First-principles data

According to r2SCAN+U+rVV10, CoCO3F [P2/m] (remark: the magnetic order is undecided) has a magnetization M of 0.5 μ_B/atom.
At the r2SCAN+rVV10 level, Be₄SnS₄ [I4/m, No. 87] shows a magnetization M of 0.0 μ_B/atom.
According to DFT-r2SCAN, Pa₂GeS [I4₁/amd, No. 141] has a magnetization M of 0.0 μ_B/atom.
At the DFT-r2SCAN level, Fe₁₁Co₂Pt₃ [Pm-3m, No. 221] shows a magnetization M of 2.4 μ_B/atom.
At the r2SCAN+U level, NiWSiO₆ [P2₁, No. 4] shows a magnetization M of 0.0 μ_B/atom.
At the DFT-r2SCAN level, CuAlTeS [Cc] shows a magnetization M of 0.0 μ_B/atom.
At the DFT-r2SCAN level, Zr₂SiN₄ [I4₁/amd, No. 141] shows a magnetization M of 0.0 μ_B/atom.
At the DFT-HSE06 level, T′-La2CuO4 [I4/mmm] shows a magnetization M of 0.0 μ_B/atom.
At the DFT-r2SCAN level, V₂Fe₄BeSi [R-3m, No. 166] shows a magnetization M of 0.0 μ_B/atom.
According to DFT-r2SCAN, Zr₃N [Cmmm, No. 65] has a magnetization M of 0.0 μ_B/atom.
According to r2SCAN+U, FeMo₃O₆ [R3, No. 146] has a magnetization M of 0.0 μ_B/atom.
At the DFT-r2SCAN level, Mn11CoGe4 [Pmm2] shows a magnetization M of 1.1 μ_B/atom.